We ran r2SCAN+rVV10 on Ca2InBi2 [P63/mmc] and found that its electronic density of states N(EF) with SO coupling is 0.46 per eV per atom.

We ran r2SCAN+rVV10 on Zr4GeTe4 [#12] and found that its electronic density of states N(EF) with SO coupling is 0.41 per eV per atom.

When YSc2Au [#71] is calculated with DFT (r2SCAN), the electronic density of states N(EF) with SO coupling is 0.83 per eV per atom.

We ran DFT (r2SCAN) on MnRhPtGa [Pmmm] and found that its electronic density of states N(EF) with SO coupling is 0.29 per eV per atom.

When Ba2MgAu3Bi4 [P-4m2] is calculated with r2SCAN+rVV10, the electronic density of states N(EF) with SO coupling is 0.19 per eV per atom.

When Ta10Nb3 [#2] is calculated with DFT (r2SCAN), the electronic density of states N(EF) with SO coupling is 1.27 per eV per atom and the spin-orbit-corrected cohesive energy E_coh is 7.25 eV/atom.

We ran DFT (r2SCAN) on VPt12Sn3 [#123] and found that its electronic density of states N(EF) with SO coupling is 0.43 per eV per atom.

When BaMg2Sn4 [#71] is calculated with DFT (r2SCAN), the electronic density of states N(EF) with SO coupling is 0.26 per eV per atom.

We ran DFT (r2SCAN) on Y3Pt5Si [Imma] and found that its electronic density of states N(EF) with SO coupling is 0.45 per eV per atom and its spin-orbit-corrected cohesive energy E_coh is 6.00 eV/atom.

When Pd5Pt4Al4 [#87] is calculated with DFT (r2SCAN), the electronic density of states N(EF) with SO coupling is 0.37 per eV per atom.

When Pt15AgZn4 [P4/mmm] is calculated with DFT (r2SCAN), the electronic density of states N(EF) with SO coupling is 0.89 per eV per atom.

When TaPd6Cu5 [#65] is calculated with DFT (r2SCAN), the electronic density of states N(EF) with SO coupling is 0.29 per eV per atom.

We ran DFT (r2SCAN) on Ni12Ge3Sb [P4/mmm] and found that its electronic density of states N(EF) with SO coupling is 0.32 per eV per atom.

We ran DFT (r2SCAN) on RhIrO4 [I41md] and found that its electronic density of states N(EF) with SO coupling is 0.53 per eV per atom and its spin-orbit-corrected cohesive energy E_coh is 4.83 eV/atom.

We ran DFT (r2SCAN) on La3Pt4Sn4 [#71] and found that its electronic density of states N(EF) with SO coupling is 0.58 per eV per atom.

We ran DFT (r2SCAN) on Ta5VFe4 [#123] and found that its electronic density of states N(EF) with SO coupling is 0.71 per eV per atom and its spin-orbit-corrected cohesive energy E_coh is 6.12 eV/atom.